Calculated properties

crystal & space group & case & method & work function [eV] \\
\hline
ZrTa5C6 & Cmmm & (010) surface, 6.7 Å film & mTASK & 2.66 \\